Calculated properties

With hybrid DFT (HSE06), we obtain for complex of one oxygen vacancy and 2 fluorine atoms near the a-La2O3/a-SiO2 interface (within non-crystalline La2O3, 1.8 Å from interface no. 1) (remark: one site in one model; shallow levels aren't counted; includes a wider rearrangement of the stack) a lowest-formation-energy charge state with the Fermi level at the valence band edge of amorphous La2O3 of 2 e and a q at EF = E_CBM of amorphous La2O3 of 0.00 e.